Q: What does r2SCAN+U give for CaNiScO4 (P21/c)?
A: The formation energy is -2.7 eV per atom.